DFT results

compound & case & functional & remark & initial-state ΔBE(Hf 4f) vs. defect-free crystal (single atom at r = 2.8 Å from defect center) [eV] & initial-state ΔBE(Hf 4f) vs. defect-free crystal (single atom at r = 3.0 Å from defect center) [eV] \\
\hline
monoclinic hafnium dioxide & Al_Hf–In_Hf center, charge state -2 & r2SCAN meta-GGA & such values missed their lab check, which had only other elements & -0.67 & -0.43 \\